{"formula": "La₃N₂", "sg": "P-3m1", "xc": "r2SCAN+rVV10", "remark": "the magnetic order is undecided", "net moment [μB per atom]": 0.14}
{"formula": "La4PdCu3", "sg": "Pm", "xc": "DFT-LDA", "net moment [μB per atom]": 0.00}
{"formula": "ordered Cd₀.₈Zn₀.₂Se", "sg": "R3m", "xc": "r2SCAN+rVV10", "net moment [μB per atom]": 0.00}
{"formula": "PrCuGe₂", "sg": "Cmcm", "xc": "r2SCAN meta-GGA", "remark": "4f moments left out", "net moment [μB per atom]": 0.00}
{"formula": "LaAl₁₂O₁₉", "sg": "P6₃mc", "xc": "r2SCAN meta-GGA", "remark": "the magnetic order is undecided", "net moment [μB per atom]": 0.02}
{"formula": "CuAl₃₁Bi₁₆P₁₆", "sg": "C2", "xc": "r2SCAN+rVV10", "net moment [μB per atom]": 0.00}
{"formula": "GeSi₂Se₆", "sg": "Ibam", "xc": "r2SCAN+rVV10", "net moment [μB per atom]": 0.00}
{"formula": "AgCd32Be7Te40", "sg": "I-4", "xc": "r2SCAN+rVV10", "net moment [μB per atom]": 0.00}
{"formula": "AcIn₃Al₈Sb₁₂", "sg": "P1", "xc": "HSEsol", "net moment [μB per atom]": 0.00}
{"formula": "Heusler Rh2CuSn", "sg": "Fm-3m", "xc": "r2SCAN+rVV10", "net moment [μB per atom]": 0.00}
{"formula": "Cu₂CdSiTe₂Se₂", "sg": "C2", "xc": "r2SCAN meta-GGA", "net moment [μB per atom]": 0.00}
{"formula": "Zr₂Be₁₇", "sg": "R-3m", "xc": "r2SCAN+rVV10", "net moment [μB per atom]": 0.00}